Simulation summary

When Ba₂(C₂O₄)₂·7H₂O [C2/c] is calculated with r2SCAN+rVV10, the modulus of elasticity in shear is 13.2 GPa, the Young's modulus is 35.7 GPa, the Poisson coefficient is 0.36, the theoretical density is 2.81 g cm⁻³, the B is 37.8 GPa and the universal anisotropy index A^U is 0.88.

When Na₃S₆U₂V [C2/m] is calculated with r²SCAN, the magnetic moment per atom is 0.0 Bohr magnetons per atom.

We ran r2SCAN+rVV10 on ordered BPNBr₂Cl₃ [Cmce] and found that its magnitude of the Br quadrupole coupling constant is 331 MHz and its highest zero-field quadrupole resonance frequency of the Br nuclei is 166 MHz.

We ran r2SCAN+U on Ag2CuCoF6 [P21/c] and found that its me*[010] is 2.6 m0, its effective electron mass at 14° to the [10−1] direction is 2.8 m0 and its effective electron mass at 20° to the [101] direction is 5.3 m0.

When Mg8ZnAl2 [Immm] is calculated with r²SCAN, the shortest Mg–Zn bond length is 2.67 angstrom, the shortest Mg–Al bond length is 2.93 angstrom and the shortest Mg–Mg distance is 2.99 angstrom.

When LiY(CN2)2 [Pbcn] is calculated with r²SCAN, the formation energy relative to the convex hull is 15 meV/atom, the cohesion energy is 5.88 eV/atom and the theoretical density is 2.78 g cm⁻³.

We ran r²SCAN on RhTi₄Zn [P4/mmm] and found that its energy width ΔE of the hyperbolic window is 0.00 eV and its mean imaginary part of the interband dielectric function from 800 to 2500 nm is 36.

We ran r²SCAN on Ru2Si [I4/mmm] and found that its per-atom electron population of the occupied Ru(4d) states is 7.4, its mean energy of the filled ruthenium 4d states measured from the Fermi level is -3.15 eV, its per-atom electron population of the occupied Si(3p) states is 2.6 and its mean energy of the filled silicon 3p states measured from the Fermi level is -5.16 eV.

We ran r²SCAN on Co₂PtS₄ [Fd-3m] and found that its density of states at the Fermi energy including spin-orbit interaction is 0.44 per eV per atom and its cohesive energy including spin-orbit coupling is 4.18 eV/atom.

When Mg₄Pt₅Sc [P4/mmm] is calculated with r²SCAN, the N_3d(EF) of Sc in states/(eV·Sc atom) is 0.35 and the N_5d(EF) of Pt in states/(eV·Pt atom) is 0.16.

We ran r2SCAN+rVV10 on BaS₂Sn [Pm] and found that its effective electron mass at 6° to the a* axis is 0.22 m0, its me*[010] is 0.33 m0 and its electron effective mass in a direction tilted 6 degrees from the c axis is 0.96 m0.

We ran r²SCAN on Cu₃Sn₅Sr₂ [Ibam] and found that its Sr-site Vzz is 1.94 ×10²¹ V/m², its strontium electric field gradient (EFG) asymmetry parameter is 0.22, its magnitude of the Sr quadrupole coupling constant is 14.3 MHz and its highest zero-field quadrupole resonance frequency of the Sr nuclei is 2.38 MHz.

We ran r²SCAN on CoCrTa [Imma] and found that its colour parameter L* is 82, its CIELAB a* is -1, its colour coordinate b* is 1 and its chroma in the CIE L*a*b* colour space is 1.

We ran r²SCAN on LiPRh [P4/nmm] and found that its shortest Rh–P bond length is 2.36 angstrom and its shortest Li–P bond length is 2.53 angstrom.

When Br₂ClCu₂K [Cmcm] is calculated with r2SCAN+rVV10, the hole eff. mass (c direction) is 4.2 m0, the m*h,a is 34 m0 and the mh* along b is 34 m0.

We ran r²SCAN on MnS₈V₃ [P6₃mc] and found that its per-atom electron population of the occupied Mn(3d) states is 5.3, its mean energy of the filled manganese 3d states measured from the Fermi level is -3.59 eV, its per-atom electron population of the occupied V(3d) states is 3.7, its mean energy of the filled vanadium 3d states measured from the Fermi level is -2.57 eV, its per-atom electron population of the occupied S(3p) states is 4.5 and its mean energy of the filled sulfur 3p states measured from the Fermi level is -3.14 eV.

When Sb₃ZnZr₂ [P-4m2] is calculated with r²SCAN, the average Bader volume per Zr atom is 15.6 Å³, the average Bader volume per Zn atom is 17.1 Å³ and the average Bader volume per Sb atom is 29.1 Å³.

When Sc2WRu3 [Cmmm] is calculated with r²SCAN, the per-atom electron population of the occupied Sc(3d) states is 1.8, the mean energy of the filled scandium 3d states measured from the Fermi level is -2.53 eV, the per-atom electron population of the occupied W(5d) states is 4.7, the mean energy of the filled tungsten 5d states measured from the Fermi level is -3.65 eV, the per-atom electron population of the occupied Ru(4d) states is 7.4 and the mean energy of the filled ruthenium 4d states measured from the Fermi level is -2.83 eV.

When K₃P₂Pt [C2/c] is calculated with r2SCAN+rVV10, the unscreened free-carrier plasma energy ħω_p is 2.25 eV, the minimum principal-axis bare plasma energy ħω_p,min is 0.34 eV, the energy of the lowest plasmon mode is 1.15 eV, the photon-energy span of the clear window above the plasmon is 0.00 eV, the αs (opaque sample) is 74 % and the T_vis of a 10 nm film is 62 %.

When CZr₃ [R-3m] is calculated with r²SCAN, the cell volume per atom is 19 A^3/atom.

We ran r²SCAN on Co₂Sn₂TaV [Pm] and found that its ΔE(VB1–VB2) is 0.00 eV.

When Sc2TiGa9 [P4/mmm] is calculated with r²SCAN, the density of states at the Fermi level is 0.40 per eV per atom.

When Ce₄O₁₀Th [I4/m] is calculated with r²SCAN, the ΔE(VB1–VB2) is 0.00 eV.

When Ni₅Si [Amm2] is calculated with r2SCAN+SOC, the magnetocrystalline anisotropy constant is 0.36 MJ/m³, the E_MAE is 0.047 meV per magnetic atom, the magnetocrystalline anisotropy field μ₀H_A is 2.4 T, the magnetic hardness parameter κ is 1.80, the theoretical maximum energy product is 27 kJ/m³ and the spin part of the magnetisation is 0.37 T.